Compound; Space group; Method; Mean interband ε2 from 800 to 2500 nm
Nb2VIn; P4/mmm, No. 123; DFT-r2SCAN; 35
YIr2Sn2; P4/nmm, No. 129; DFT-r2SCAN; 34
Zr2PdGe2; C2/m, No. 12; DFT-r2SCAN; 29
Zr4MoAl3; P4/mmm; DFT-r2SCAN; 43
V4C3; Cmmm; DFT-r2SCAN; 37
TaMn3Rh4; P4/mmm; DFT-r2SCAN; 36
MgHf2In5; Pbam; DFT-r2SCAN; 34
BaSr2Ge4; Immm; DFT-r2SCAN; 14